{"formula": "ordered LiCl₀.₇₅I₀.₂₅", "sg": "R3̄m", "xc": "GGA-PBE", "volume [Å³/atom]": 19.6}
{"formula": "HfZrNb2O8", "sg": "I-42m", "xc": "MACE-MPA-0 (machine-learned potential)", "volume [Å³/atom]": 11.2}